Computed values

second transition state in the aqueous cleavage of the Si-Si bond of Si(SiH3)(OH)2-SiH3 (a cluster model of silicon) by HF2⁻ with NH4⁺, 3 further explicit waters, etchant at 1 mol/L, its parts already together, associative path; at this point: Si-Si breaks and H transfer / ωB97M-V/SMD//B3LYP-D4 / WBI of the Si–Si bond to the leaving group: 0.09 / net atomic charge of the silicon centre from intrinsic atomic orbitals: 1.55 e / net atomic charge of the leaving Si from IAO population analysis: -0.29 e